Calculated properties

EAM (force field) run on TaPt [P4/nmm] (remark: doubtful: it relaxed to a cell whose proportions differ from the given one's by over 8%) finished: cell volume per atom = 17.2 Å³/atom
r2SCAN+D4 run on BaBiO2I [I4mm] finished: harmonic average of the effective mass of holes over crystal directions = 1.719 m0